First-principles data

crystal  space group  case  theory  remark  result
γ-titanium aluminide  P4/mmm, #123  -  r²SCAN  -  resistivity times mean free path, ρλ (in the basal plane) 8.502 10⁻¹⁶ Ω m²; resistivity times mean free path, ρλ (along c) 10.61 10⁻¹⁶ Ω m²
AlB2-type tantalum diboride  P6/mmm, #191  -2% (11-20) biaxial strain  PET-MAD-S 1.6 (machine-learned potential)  without LO-TO splitting  top optical phonon 890 cm-1